{"compound": "V2Fe4Ni3Pt3", "space_group": "I4/mmm", "method": "r²SCAN", "remark": "doubtful: it includes the strain energy of another functional's geometry", "E_mix (ref. VFe2Pt3 and VFe2Ni3, both P4/mmm) [meV atom⁻¹]": -18.95}
{"compound": "La2AgCu(110) surface", "space_group": "P4/mmm", "system": "d_slab = 5.2 Å", "method": "r2SCAN+SOC", "work function Φ [eV]": 2.74}
{"compound": "CdHg3SSe3", "space_group": "Amm2", "method": "B1WC", "remark": "doubtful: it includes the strain energy of another functional's geometry", "E_mix (ref. Cd4SSe3 and Hg4SSe3, both Amm2) [meV atom⁻¹]": 1.793}
{"compound": "Pt5GaAs", "space_group": "P4/mmm", "system": "germanium substituting for arsenic, sublattice concentration 1/4", "method": "BEEF-vdW", "near-Fermi-level density of states (DOS, window half-width ≈ 0.4 eV) [states/eV per atom]": 0.282}
{"compound": "Ag2ZnBr4", "space_group": "P-42m", "method": "GFN1-xTB (tight binding)", "electron band mass [mₑ]": 0.74}
{"compound": "GaBNP", "system": "2D slab", "method": "r2SCAN+D3(BJ)", "EA [eV]": 3.88}
{"compound": "WOCl4", "space_group": "I4", "system": "Ta substituting for W, 1 in 5", "method": "r2SCAN+rVV10", "calculated largest eigenvalue gap in the neighborhood of the Fermi level [eV]": 2.068, "calculated HOMO-LUMO gap [eV]": 0.000}
{"compound": "Mg5Pd4In4", "space_group": "I4/m", "system": "(101) surface, 9.9 Å film", "method": "HISS", "calculated E_gap [eV]": 0.00}
{"compound": "Ge3Si7C2", "space_group": "P3m1", "system": "neutral Ge vacancy (next to 4 Si), 48-atom cell, from the pure elements", "method": "PBEsol", "E_form [eV]": 0.82}
{"compound": "post-perovskite CaRhO3", "method": "r²SCAN", "magnetic moment [Bohr magnetons per atom]": 0.20}
{"compound": "Nb3Te", "space_group": "Pm-3n", "system": "indium substituting for niobium, sublattice concentration 1/24", "method": "HSE06", "energy of substitution [eV]": 2.68}
{"compound": "TaNi4P2", "space_group": "P42/mnm", "method": "MACE-MPA-0 (machine-learned potential)", "remark": "without LO-TO splitting", "highest phonon wavenumber at q = 0 (without LO–TO splitting) [cm⁻¹]": 397}
{"compound": "MgMoF5", "space_group": "C2/c", "system": "neutral missing fluorine atom (site 1 of 3), 28 atoms/cell", "method": "r²SCAN", "remark": "not the ground state; doubtful: the run may have ended in a false, metastable or unconverged electronic or spin state", "total magnetic moment per cell [Bohr magnetons]": 11}
{"compound": "SmRh2B2C(100) surface", "space_group": "I4/mmm", "system": "d_slab = 3.8 Å", "method": "PET-OMat-S (machine-learned potential)", "surface energy per unit area [J m-2]": 1.64}
{"compound": "Fe3Ga2(10-11) surface", "space_group": "R-3m", "system": "d_slab = 10.1 Å", "method": "PBEsol+DMFT", "largest screened d-shell local moment in the paramagnetic phase [Bohr magnetons]": 2.437, "largest unscreened (instantaneous) d-shell local moment [Bohr magnetons]": 2.689}
{"compound": "K2LiAs", "space_group": "Cmcm", "system": "neutral As vacancy, 32-atom cell", "method": "HSE06", "calculated largest eigenvalue gap in the neighborhood of the Fermi level [eV]": 0.818, "calculated HOMO-LUMO gap [eV]": 0.000}
{"compound": "Co2Pd3Ni4", "space_group": "C2/m", "method": "SevenNet-0 (machine-learned potential)", "E_f [eV atom⁻¹]": 0.09}
{"compound": "CaY2ZrAs4", "space_group": "P2/m", "system": "Si substituting for As (next to 1 Ca, 3 Y and 2 Zr), 1 in 16", "method": "r2SCAN+D3(BJ)-ATM", "remark": "doubtful: it includes the strain energy of another functional's geometry", "energy of substitution [eV]": 2.34}
{"compound": "MgMnVP2O8F2", "space_group": "P-1", "method": "r2SCAN+rVV10", "calculated largest eigenvalue gap in the neighborhood of the Fermi level [eV]": 0.893, "calculated HOMO-LUMO gap [eV]": 0.000}
{"compound": "CrCo5Al4", "space_group": "P4/mmm", "method": "LDA", "magnetic moment [Bohr magnetons per atom]": 0.00}
{"compound": "LaSO(110) surface", "space_group": "Cmce", "system": "d_slab = 8.0 Å", "method": "HSE06@PBE", "EA [eV]": 1.36}
{"compound": "AgPd7", "space_group": "C2/m", "method": "r²SCAN", "calculated E_gap [eV]": 0.00}
{"compound": "K3Ta2BiO9", "space_group": "P-3m1", "system": "zirconium substituting for tantalum, sublattice concentration 1/4", "method": "HSE06", "calculated largest eigenvalue gap in the neighborhood of the Fermi level [eV]": 2.763, "calculated HOMO-LUMO gap [eV]": 0.000, "max. atomic spin moment m_s [Bohr magnetons]": 0.181}
{"compound": "RaPo3(100) surface", "space_group": "P4/mbm", "system": "d_slab = 8.2 Å", "method": "HSE06", "calculated E_gap [eV]": 1.30}
{"compound": "KHI2(100) surface", "space_group": "I4/mcm", "system": "d_slab = 7.9 Å", "method": "r²SCAN", "calculated E_gap [eV]": 4.79}
{"compound": "Y2TeS(11-20) surface", "space_group": "P63/mmc", "system": "d_slab = 10.0 Å", "method": "PBEsol", "surface energy per unit area [J m-2]": 1.08}
{"compound": "CsRb2Ag3As2", "space_group": "R-3m", "method": "HSE06", "isotropic shear modulus μ (Hill approximation) [GPa]": 9.50, "Hill Young's modulus E_H [GPa]": 24.77, "elastic stiffness coefficient c11 [GPa]": 31.56, "elastic stiffness coefficient c12 [GPa]": 9.34, "elastic stiffness coefficient c13 [GPa]": 17.85, "elastic stiffness coefficient c33 [GPa]": 43.98}
{"compound": "LiY", "space_group": "Cmmm", "method": "HSE03", "average volume per atom [Å³ per atom]": 26.2}
{"compound": "SnGe2SiO8", "space_group": "P2/m", "method": "r²SCAN", "average electronic part of the relative permittivity": 3.886, "polarization-averaged long-wavelength refractive index": 1.971}
{"compound": "Sn2SSe3", "space_group": "Pmn21", "system": "neutral selenium on the sulfur site, 24 atoms per supercell, pure elements as reference", "method": "r2SCAN+D3(BJ)", "E_form [eV]": 0.18}
{"compound": "Rh6Zn5B", "space_group": "Immm", "system": "(001) surface, 12.2 Å film", "method": "PBEsol", "near-Fermi-level density of states (DOS, window half-width ≈ 0.2 eV) [states/eV per atom]": 0.723}
{"compound": "LaZn5Ga7", "space_group": "C2", "system": "neutral missing zinc atom (next to 6 Ga and 4 Zn), 26 atoms per supercell, pure elements as reference", "method": "LDA", "remark": "doubtful: it includes the strain energy of another functional's geometry", "E_form [eV]": 0.09}